When PbGeO4 [Cmmm] is calculated with MACE-MPA-0 (machine-learned potential), the enthalpy of formation is -1.30 eV atom⁻¹.
We ran LAK on Ga4Ni3Pt [Cmmm] (remark: doubtful: it includes the strain energy of another functional's geometry) and found that its enthalpy of formation is -0.32 eV atom⁻¹.